According to HSE06 hybrid DFT, N_Si–H complex near the SiO2/Si(001) interface (model 2) (8.3 Å from interface 1 on the Si side) (remark: one site in one model; the passivant doesn't stay bonded at the defect; not checked against measurements) has a passivation energy relative to H2 molecules (negative if exothermic) with the Fermi level at Si midgap of -0.69 eV. At the LDA on r²SCAN+rVV10 geometries level, (111)-oriented polar orthorhombic Hf0.5Zr0.5O2 (space group Pca2_1) between short-circuited (0001)-oriented ruthenium electrodes (6 cation planes thick, ordered alloy, hcp Ru strained to fit the film, abrupt single-domain model, polarization counted from cubic fluorite, with Mg in place of all the outermost cations and 1 O removed for each outermost cation at its top interface) (remark: not checked against measurements; such voltages were far off in lab checks, mostly with the wrong sign) shows a built-in bias from the top-minus-bottom electron barrier difference at zero electric displacement of 0.73 V. At the r²SCAN ΔSCF on r²SCAN+rVV10 geometries level, an O atom (in C4H12O4Ti; bonded to C and Ti; one of 2 alike) of reacted Ti(OMe)4 (turned into C4H13O5Ti (with OH from the slab, on Si)) on Si(100)-2×1 surface saturated with H–Si–Si–OH dimers, all oriented the same way within a row (at a coverage of 0.85/nm²) (remark: its lab check passed, but had no case like this; the surface is metastable, as it has a lower form; other products may be lower) shows a binding energy Eb of the oxygen 1s level with respect to the vacuum level of the surface without adsorbates (calibrated to one measured line) of 536.22 eV. According to HSE06 on r²SCAN geometries, an O atom (bonded to 3 Ga; to 1 In and 3 Ga without the defect; 3.31 Å from the defect) at an O vacancy (charge +2; the missing O was bonded to 3 Ga; nearest metals Ga at 1.6 Å, Ga at 2.0 Å, Ga at 2.1 Å, In at 2.9 Å and Ga at 3.6 Å) in a-InGaO (In:Ga = 1:5) (remark: such values missed their lab check; a learned potential made the glass) has a ¹⁷O quadrupolar coupling constant C_Q of 5.37 MHz.